Computed values

## HfO$_2$:Mg (Pca2₁, 3.12% cation-site substitution, 1.56% of O sites vacant for charge balance), in-plane lattice fixed to the polar phase's (001) plane at +3% biaxial strain, most stable orientation of this phase, one Hf$_{31}$MgO$_{63}$ special quasirandom structure
DFT (r2SCAN) results
remark: not checked against measurements
shortest edge of the pseudocubic cell: 4.955 Å
middle edge of the pseudocubic cell: 5.178 Å
longest edge of the pseudocubic cell: 5.396 Å

## CH$_3$O adlayer on the Si-terminated IrSi(011) surface (axes b < a < c), 1.57 nm² of surface per periodic cell
RPBE//rev-vdW-DF2 results
remark: not checked against measurements; the surface itself rearranges; may be far too high, as forms that rebuild the surface were set aside
mean formation energy per adsorbate (12.7 per nm², against CH4(g), H2O(g) and H2(g)): 2.03 eV

## the gas-phase dissociative ionization e⁻ + ZnMeEt → ZnMe⁺ + C2H5 + 2 e⁻
PBE0-D3(BJ)//ωB97X-D3(BJ) results
remark: not checked against measurements
thermochemical threshold energy at 0 K: 10.04 eV

## gaseous MoO2(Me-amd)2, name: bis(N,N'-dimethylacetamidinato)dioxomolybdenum
ωB97X-D3(BJ) results
largest N-Mo-O angle: 152 degrees
O-Mo-O angle: 108 degrees

## P-4m2 Si$_3$Ge doped with 1.5×10²¹ cm⁻³ In (4.17% of the Si sites), ordered alloy, periodic array of neutral dopants, site beside 2 Si and 2 Ge, at the undoped r2SCAN lattice, site symmetry mm2, no spin-orbit coupling
TASK on r2SCAN geometries results
remark: the same calculation in HSE06 missed its lab check; another form is close in energy, and other methods may prefer it
computed change in the band gap on doping (between the host-like band edges): -0.211 eV

## a-InZnO (In:Zn = 1:5), O atom (bonded to 1 In and 3 Zn; 3.27 Å from the defect) at an O vacancy (charge +2; the missing O was bonded to 3 In; nearest metals In at 2.1 Å, In at 2.3 Å, In at 2.9 Å, Zn at 2.9 Å and Zn at 3.1 Å)
DFT (r2SCAN) results
remark: such values missed their lab check; a learned potential made the glass; includes a lasting rearrangement of the glass
quadrupole coupling C_Q of ¹⁷O: 1.79 MHz
field-gradient asymmetry η: 0.81

## aqueous cleavage of the Ge-Si bond of Ge(OSiH3)3-SiH3 (a cluster model of SiGe under its native oxide) by F⁻, 3 added explicit waters, c(etchant) = 1 mol/L, associative path instead of the lowest path located
ωB97M-V/SMD//B3LYP-D4 results
remark: this method missed its lab check; rough, as a constrained structure stands in for a saddle; ωB97M-V's barriers for Ge and SiGe are far above those from measured etch rates
Gibbs energy barrier at 25 °C (largest rise from the reactants or any minimum reached first): 163.1 kJ/mol

## gas-phase dissociative electron attachment e⁻ + i-C3F7CN → i-C3F7 + CN⁻, parent molecule: heptafluoroisobutyronitrile
PBE0-D3(BJ)//ωB97X-D3(BJ) results
remark: not checked against measurements
thermochemical threshold energy at 0 K: 0.79 eV